Calculated properties

nickel phosphorus triselenide [C2/m, monoclinic] was studied in HSE12s (remark: not the ground state), where its maximum site-projected spin moment equals 1.628 μ_B.
Within PBEsol, ordered W0.75Mo0.25 [Immm, orthorhombic] is found to have a ρ of 17.23 g/cm^3, a mean nearest-neighbor separation of 2.726 Å, a cell length a of 3.146 Å, a lattice parameter b of 4.452 Å, a c of 8.909 Å and a mean distance between the tungsten site and the 8 closest atoms of 2.726 Å.